First-principles data

Compound, Space group, System, Functional, Remark, Result
amorphous Si3N4 with 4.3 NH2 and 4.3 NH per nm², -, "surface N atom (bonded to 2 H, and to C of the adsorbate; 0.9 Å above the adsorbate-free surface's top heavy atom) beside reacted CO2 (turned into CH2NO2 (with NH2 from the slab, on Si)), coverage 0.86 per nm²", r2SCAN+rVV10, "one small patch, and a learned potential made the glass; the surface is metastable, as it has a lower form; other products may be lower", shortest bond length N-H 1.00 Å; longest bond length N-H 1.01 Å; bond length N-C (to the adsorbate) 1.35 Å
amorphous indium-gallium oxide (3:1 In:Ga), -, "In atom (neighbours O at 2.06, 2.08, 2.08 and 2.17 Å; nearest metal Ga at 3.15 Å; 2.14 Å from the defect) with the most spin in its sphere at an O vacancy (charge +1; the missing O was bonded to 3 In; nearest metals In at 2.1 Å, In at 2.3 Å, In at 2.4 Å, In at 2.8 Å and Ga at 3.7 Å)", r²SCAN, not checked against measurements; a learned potential made the glass; it may ionize in a larger cell; this method's Ga and In couplings were 30 to 70% too small in two measured radicals; the isotropic part lacks core polarization; this form is never the stable one in HSE06, isotropic ¹¹⁵In hyperfine coupling 1236 MHz; principal ¹¹⁵In hyperfine value (smallest in size) 1195 MHz; principal ¹¹⁵In hyperfine value (middle in size) 1198 MHz; principal ¹¹⁵In hyperfine value (largest in size) 1314 MHz
germanium (100) surface in the 2×1 reconstruction with one fluorine atom at each end of every dimer, -, "etch step (*Ge)2GeF2 + HF(g) → (*Ge)GeF3 + *GeH (HF breaking the Ge-Ge back bond; once the site has reacted with 1 F2), lateral cell size: 1.28 nm²", rev-vdW-DF2//r2SCAN+rVV10, not checked against measurements, adsorption energy before reaction (negative if bound) -0.46 eV; reaction energy (from the separated reactants to the product) 0.12 eV
first transition state in the aqueous cleavage of the Si-Si bond of SiH3-SiH3 (a cluster model of silicon) by OH⁻, -, "3 further explicit waters, etchant at 1 mol/L, associative path; at this point: Si-O forms", ωB97M-V/SMD//B3LYP-D4, -, Si-Si Wiberg bond order (bond to the leaving group) 1; intrinsic atomic orbital charge on the central Si 0.44 e; intrinsic atomic orbital charge on the leaving Si 0.37 e; Si-O Wiberg bond order (forming bond) 0.16
an isolated pair of neutral Be and Cl atoms, -, "lowest electronic state found, spin-unrestricted", scalar-relativistic r2SCAN, -, net number of unpaired spins (0.3 Å apart) 1; net number of unpaired spins (0.35 Å apart) 1; net number of unpaired spins (0.4 Å apart) 1; net number of unpaired spins (0.45 Å apart) 1; net number of unpaired spins (0.5 Å apart) 1; net number of unpaired spins (0.6 Å apart) 1
thermal ALD of iridium from cyclopentadienylbis(ethylene)iridium(I) and NH3 on Ir(211), -, "doses: 10 Pa for 2 s then 100 Pa for 10 s, with 5 s purges", a mean-field microkinetic model on r2SCAN+rVV10//rev-vdW-DF2 (worse than guessing on published processes), "this model missed its lab check; every site acts as a step edge in the model; the precursor already loosens a ligand as it lands; the model has no sink for the precursor's carbon, so any that stays limits growth", lowest temperature of the ALD window (scanned from 50 to 400 °C) 350 °C
the aqueous cleavage of the In-O bond of [In(OH)3-OSi(OH)3]⁻ (a cluster model of a silicate of In) by acid hydrolysis with H3O⁺, -, "3 further explicit waters, etchant at 1 mol/L, hydrolysis", PBE0-D3(BJ)/SMD//B3LYP-D4, "this method missed its lab check; the change with temperature is unreliable; the metal has fewer neighbors than in many solids, so may react far more easily than its film; the metal may hold too few waters; ωB97M-V's barriers on metals are below measured ones; forms with a further bridge, which can be much lower, were left out", "log10 of the Eyring rate per bond in s⁻¹ (80 °C, 1 mol/L of etchant) 7.8; log10 of the Eyring rate per bond in s⁻¹ (160 °C, 1 mol/L of etchant) 8.6"
gas-phase reaction AsH2Et → AsH + C2H6, -, -, ωB97M-V//PBE0-D3(BJ), not checked against measurements; the products need a change of spin, activation enthalpy at 298 K (one step) 198.4 kJ/mol; Gibbs energy of activation at 298 K and 1 bar (one step) 196 kJ/mol; Gibbs energy of activation at 500 K and 1 bar (one step) 195 kJ/mol; Gibbs energy of activation at 700 K and 1 bar (one step) 195 kJ/mol
elementary step BHF* + * → BF* + H* on Mo(110), -, -, harmonic transition-state theory on RPBE//rev-vdW-DF2, -, "log10 of the forward rate constant in s⁻¹ (200 °C) 12.5; log10 of the forward rate constant in s⁻¹ (300 °C) 12.5; log10 of the forward rate constant in s⁻¹ (400 °C) 12.5; log10 of the backward rate constant in s⁻¹ (300 °C, per site at unit coverages) 10.3"
diamond cubic Si, -, "tungsten interstitial, charge +1, spin 1/2, about C3v symmetry, nucleus: Si with 4 Si at 2.34 to 2.47 Å and 1 W at 2.44 Å, 2.44 Å from the atom with the most spin, mean of 3 alike", r2SCAN on HSE06 geometries, sensitive to the k-mesh, net spin on the atom (in its Voronoi cell) 0.024 electrons
a Si dangling bond (backed by three N) with added Cl near the interface of SiO2 on Si3N4, -, 2.0 Å into the amorphous Si3N4 from interface 1, HSE, one site in one model; shallow levels aren't counted; a lower structure may be missing, stable charge across the gap of amorphous Si3N4 0.00 e
isolated Sb adatom on clean Ta-terminated θ-TaN(0001), -, -, RPBE, not checked against measurements, adsorption energy from the free atom (negative if bound) -4.388 eV
the aqueous reaction CH3C(O)OOH + Si(GeH3)2(OSiH3)2 → CH3COOH + Si(GeH3)(OGeH3)(OSiH3)2, -, "undissociated molecules at 1 mol/L in pure water, no explicit solvent", DLPNO-CCSD(T)/CBS//B3LYP-D4 plus ωB97M-V/SMD solvation, checked against only a few measurements, Gibbs energy of reaction at 25 °C -478.7 kJ/mol
polar dissociation of an isolated RhCl2Br molecule to RhClBr⁺ and Cl⁻ by electron impact, -, -, B2GP-PLYP-D3(BJ)//ωB97X-D3(BJ), not checked against measurements; a ground state's spin is unsure; spin-contaminated, thermochemical threshold energy at 0 K 8.63 eV
interstitial H near the a-Al2O3/a-InGaZnO4 interface, -, "4.7 Å from interface 1 in a-InGaZnO4, bonded to 1 O for q = +1 and to 1 In + 1 Zn for q = -1", HSE, one site in one model; one charge is only metastable; the glass itself may hold the carrier; includes a wider rearrangement of the stack; not converged with the cell's size; its depth differs with its charge; this method missed its lab check; includes rebonding, mass-weighted displacement ΔQ between the charge states (+1/-1) 31.2 amu^½ Å
W2CoB2, "Immm, No. 71", "(101)-oriented single crystal, current in the (101) plane at 90° to [11-1], completely diffuse boundary scattering at the surfaces", r2SCAN + a Boltzmann size-effect model, not checked against measurements; its bulk resistivity comes from a calculation that missed its lab check, thin-film resistivity at 295 K (5 nm thick) 25.5 μΩ cm; thin-film resistivity at 295 K (10 nm thick) 20.6 μΩ cm; thin-film resistivity at 295 K (20 nm thick) 18.2 μΩ cm
interstitial H in amorphous Ga2O3, -, mean over samples, r2SCAN + transition-state theory, "a learned potential made the glass; the activation energy is too high, to judge by measurements", "log10 of the defect's diffusivity in cm²/s (charge +1, at 100 °C) -18.7; log10 of the defect's diffusivity in cm²/s (charge +1, at 200 °C) -15.1; log10 of the defect's diffusivity in cm²/s (charge +1, at 300 °C) -12.7; log10 of the defect's diffusivity in cm²/s (charge +1, at 400 °C) -11.1"
"HfO2(-111) (monoclinic, fluorinated, F coverage 18.3 nm⁻²)", -, "surface Hf atom (bonded to 4 O and 3 F; 2.7 Å below the adsorbate-free surface's top heavy atom) beside intact adsorbed SiMe3Cl, θ = 0.76 nm⁻²", r2SCAN ΔSCF on r2SCAN+rVV10 geometries, "its lab check passed, but had no case like this; the surface is metastable, as it has a lower form; its calibration, in a metal, may not carry over; a bond of the surface opens; less sure for a transition metal in a compound", "core-level Hf 4f7/2 binding energy (from the vacuum level of the adsorbate-free surface, calibrated to one measured line) 24.55 eV"
single-layer MoS2, -, "one impact of a neutral 25 eV Ar atom, incident at 90° to the surface plane, undeflected path 1.44 Å from one S and 1.89 Å from a second, both in the topmost layer, target temperature 0 K, depth increasing inward from the highest host atom", r2SCAN molecular dynamics, "one trajectory, not a mean", distance from the projectile to its nearest atom (at 1.2 fs) 3.71 Å; distance from the projectile to its nearest atom (at 7.1 fs) 3.12 Å; distance from the projectile to its nearest atom (at 13.1 fs) 2.57 Å; distance from the projectile to its nearest atom (at 19.2 fs) 2.11 Å; distance from the projectile to its nearest atom (at 26.3 fs) 1.88 Å; distance from the projectile to its nearest atom (at 38.3 fs) 2.10 Å
Rh(CH2CHCH)(CO)2 adsorbed on the Al/Rh-terminated RhAl(110) surface, -, -, rev-vdW-DF2, -, shortest bond from adsorbate Rh to surface Al 2.43 Å; shortest bond from adsorbate Rh to surface Rh 2.78 Å; shortest bond from adsorbate C to surface Rh 2.06 Å; longest Rh-C bond length within the adsorbate 2.10 Å; longest C-C bond length within the adsorbate 1.46 Å; longest C-O bond length within the adsorbate 1.18 Å
atom of chlorine in place of silicon at the coincidence boundary between Si-terminated (111) CoSi2 and N-terminated (0001) TaN of the WC structure type, -, "substituting on the most open Si site, one solute atom per 0.86 nm², matched at 7:12 surface cells, rotated by 10.9°, TaN strained by -2.2% and -2.2%", r²SCAN, "not checked against measurements; an idealized interface, with no sites tried inside the TaN; a lower structure may exist; the clean interface may be only metastable", segregation energy from a substitutional site in bulk CoSi2 (negative if bound) -1.00 eV
gas-phase dissociative electron attachment e⁻ + ZnCl(NMe2) → Zn(NMe2)⁻ + Cl, -, -, CCSD(T)//ωB97X-D3(BJ), not checked against measurements, thermochemical threshold energy at 0 K 3.25 eV
"surface reaction Hf(NH2)Br_ads → Hf(NH2)_ads + Br_ads on HfN(100), Hf/N termination", -, -, harmonic transition-state theory on optB88-vdW//rev-vdW-DF2, the same calculation in rev-vdW-DF2 missed its lab check on barriers; the program warned about an electronic state, "log10 of the forward rate constant in s⁻¹ (200 °C) 2.7; log10 of the forward rate constant in s⁻¹ (300 °C) 4.4; log10 of the forward rate constant in s⁻¹ (400 °C) 5.6; log10 of the backward rate constant in s⁻¹ (300 °C, per site at unit coverages) 12.1"
amorphous In-Ga-Zn oxide (In:Ga:Zn = 3:2:1), -, "O atom (bonded to 4 In; 3.71 Å from the defect) at an O vacancy holding one H (charge -1; as H on metal; the missing O was bonded to 2 In and 2 Ga; nearest metals Ga at 2.0 Å, In at 2.1 Å, In at 2.2 Å, Ga at 2.2 Å and In at 3.5 Å)", HSE06 on r2SCAN geometries, "such values missed their lab check; a learned potential made the glass; metals trap two of the electrons, and in HSE06 such forms are almost never as stable as charge +1", quadrupole coupling C_Q of ¹⁷O 3.54 MHz